- Cu2MgIn2S5 (C2221): r2SCAN with the gap of HSE06, with independent particles largest principal refractive index at 1310 nm 2.61
- SnCaN2 (Pna21): DFT-r2SCAN ΔE_f -0.6 eV/atom
- V2SiO4 (Fd-3m): r2SCAN+U (remark: without LO-TO splitting) top zone-centre optical mode 860 1/cm
- CuGaTeS (I212121): HSEsol (remark: without LO-TO splitting) top zone-centre optical mode 323 1/cm
- Fe5Pd7 (C2/m): r2SCAN+DMFT at 600 K with a fixed double counting, paramagnetic, with an assumed rate for phonons DMFT resistivity at 600 K 108 uOhm cm, thermopower at 600 K from DMFT -3.1 uV/K
- HfSc5N6 (C2/m): DFT-r2SCAN ΔE_f -2.2 eV/atom
- AlAg2BSe4 (I-4): r2SCAN+rVV10 calculated VBM–CBM gap 1.8 eV
- rock-salt ScSe (Fm-3m): DFT-PBEsol K_0 92 GPa
- ScBiO4 (P2/c): r2SCAN+rVV10 integrated molar absorption coefficient of the strongest IR line 1067 km/mol per formula unit, total IR intensity per unit volume 82.11 km/mol per Å³, IR intensity ratio I_max/ΣI 17 %, highest zone-centre vibrational wavenumber excluding the longitudinal-optical (LO) shift 679 1/cm
- Mg3ZnSe4 (Pmn21), temperature: 900, bands: hse06, doping: 19: r2SCAN's bands fitted to HSE06's (with spin-orbit coupling) band gap E_g used in the calculation (HSE06 including spin–orbit interaction, overlap counted as negative) 3.26 eV
- Sr3Sc4O9 (R3): DFT-r2SCAN K_0 136 GPa
- Al2MgGe2O8 (P-1): r2SCAN+rVV10 net spin moment 0.0 μB/atom
- ordered Mg0.25Cd0.25Zn0.5Te (I-42m), carriers: electrons: PBEsol, with HSE06's band energies mobility of electrons along the most favourable axis, calculated with full matrix elements 890 cm²/Vs, basal-plane electron mobility (tetragonal, trigonal or hexagonal crystal) 890 cm²/Vs, electron mobility along the c axis of a tetragonal, trigonal or hexagonal crystal 830 cm²/Vs, weighted electron mobility μ(m*_DOS/m_e)^(3/2) 43 cm²/Vs, momentum relaxation time τ_m of electrons 71 fs, abs(S) at n_e = 10¹⁸ cm⁻³ (same model) 220 uV/K
- Zn2CaO3 (Cmc21): DFT-r2SCAN density 4.55 g cm⁻³, E_compound − E_competing phases 45 meV per atom, cohesive energy of the solid 4.38 eV/atom
- Ta2Mg3O8(100) slab (I41/a): DFT-r2SCAN E_surf 1.2 J m-2
- SbIO5 (C2/c): DFT-HSE06 volume 14 Å^3/atom
- SbAs3Se6 (P21/m): r2SCAN+rVV10 volume 26 Å^3/atom
- half-Heusler PtYSb: DFT-HSE06 ΔE_f -1.4 eV/atom
- InZn3CuS5 (P1): DFT-r2SCAN elastic shear modulus 32 GPa, Young's modulus 84 GPa
- Y-123 (Cu3YBa2O7): DFT-PBEsol density 6.58 g cm⁻³, E_compound − E_competing phases 5 meV per atom, N(E_F) 0.28 per eV per atom [observed: density 6.38 g/cm³ (300 K, oxygen content 7-y, X-ray density)]
- Mo3S3Br (R-3): r2SCAN, from the optical spectrum plasma frequency of the conduction electrons 1.54 eV
- Al6Cu6Th (Immm): DFT-r2SCAN ω_p,mid/ω_p,max (principal values) 0.84, planar-surface α_s 36 %, luminous transmittance in daylight (10 nm film) 16 %, plasmonic figure of merit −ε′/ε″ at 633 nm 0.09, reflectance R at λ = 633 nm 62 %, reflectivity difference ΔR between polarisations at λ = 633 nm 5 points
- ordered HgTe0.2Se0.8 (I-4): DFT-r2SCAN K_0 47 GPa
- rock-salt MgSe (Fm-3m): DFT-r2SCAN volume 20 Å^3/atom